{"compound": "Pb2SnF6", "space_group": "Pcc2", "method": "r2SCAN, of the electrons alone, at long wavelengths", "double refraction": 0.033, "refractive index": 1.848}
{"compound": "rhombohedral RbLaO2", "space_group": "R-3m", "method": "HSE06, of the electrons alone, at long wavelengths", "double refraction": 0.131, "refractive index": 1.835}